Task: estimate the HSE06 result for Al on Si's site with added H near the interface of SiO2 on the polar faces of 4H-SiC (3.2 Å into the 4H-SiC from interface 1, the Si face, (0001), of 4H-SiC against SiO2) (remark: one site in one model; not checked against measurements).
Answer: energy gain on capture of a free H atom (positive if bound) without change of the charge state 0 2.93 eV, hydrogen binding energy referenced to the isolated atom (ε_F = E_VBM of 4H-SiC, positive if favorable) 2.93 eV, H binding energy E_b (free-atom reference, positive if bound, E_F at 4H-SiC midgap) 1.54 eV and energy cost of removing the bound H as a free atom with E_F at the conduction band edge of 4H-SiC -0.03 eV